First-principles data

Q: What does optB86b-vdW give for intermetallic BaPt₃Zn₂ (Cmcm, no. 63)?
A: The atomic volume is 20.0 Å³/atom.

Q: What does HSE06+D3 give for Ca₂TeBr₂ (R3m, no. 160)?
A: The ion-clamped dielectric constant is 3.96, the lowest optical phonon frequency at Γ is 21 cm-1 and the highest Γ-point phonon frequency including LO–TO splitting is 253 cm-1.